Calculated properties

Q: What does DFT-PBE give for MoP (P6̄m2, #187) (-1% equibiaxial strain in (101̄0))?
A: The density of states within about 0.2 eV of the Fermi level is 0.407 states/eV per atom, the mean Fermi velocity is 6.016 10⁵ m/s, the energy relative to the unstrained cell is 4.395 meV/atom and the mean in-plane stress, positive in tension is -4.656 GPa.

Q: What does LAK give for Nb₂CSn MAX phase?
A: The density of states within about 0.2 eV of the Fermi level is 0.408 states/eV per atom.